DFT results

Calculations on BaSnF₆ (R-3, rhombohedral) (-0.75% biaxial strain in the (0001) plane) with PBE yield an E_strain of 0.483 meV/atom and an average in-plane stress (tensile positive) of -0.500 GPa.